First-principles data

compound, symmetry, system, theory, remark, root-mean-square displacement of the atoms from their lattice sites [Å], "largest principal strain against the perfect crystal at equal volume (in any cell, uncertain by up to 2 points) [%]"
cubic Al3Sc (scandium trialuminide), #221, "randomly distributed substitutional Nb on Sc sites, defect-to-lattice-site ratio 12.0:100, corresponding to 48% of the scandium positions", GGA-PBEsol, -, 0.03, 0.1
orthorhombic LuSi (lutetium monosilicide), #63, "randomly distributed substitutional Si on Lu sites, defect-to-lattice-site ratio 6.2:100, corresponding to 12% of the lutetium positions", GGA-PBEsol, many defects may have changed form on relaxing, 0.32, 1.5
orthorhombic NiSi (nickel monosilicide), #62, "randomly distributed substitutional Ag on Ni sites, defect-to-lattice-site ratio 3.1:100, corresponding to 6% of the nickel positions", GGA-PBEsol, -, 0.08, 1.4
cubic Cu (copper), #225, "randomly distributed substitutional I on Cu sites, 5.8 defects per 100 lattice sites", GGA-PBEsol, "the lattice partly rebuilt itself on relaxing; a cell changed shape, which a film might not allow; not fully relaxed", 0.50, 7.2
Ta, Im-3m, "randomly placed Ag atoms on Ta sites, 12.0 per 100 lattice sites", GGA-PBEsol, -, 0.06, 0.7
cubic Rh (rhodium), #225, "randomly distributed substitutional Mg on Rh sites, 12.0 defects per 100 lattice sites", GGA-PBEsol, -, 0.04, 0.1